Computed values

formula	symmetry	functional	result
AcAg2HgF8	P-1	HSE06	largest unsigned sphere-projected magnetic moment among silver sites 0.34 Bohr magnetons
Ca2Fe2O7	Imma	HSE06	largest unsigned sphere-projected magnetic moment among iron sites 2.80 Bohr magnetons
Y2MgIrO6	R3	HSE06	largest unsigned sphere-projected magnetic moment among iridium sites 0.51 Bohr magnetons
Ni(NH2SO3)2·4H2O	P-1	HSE06	largest unsigned sphere-projected magnetic moment among nickel sites 1.73 Bohr magnetons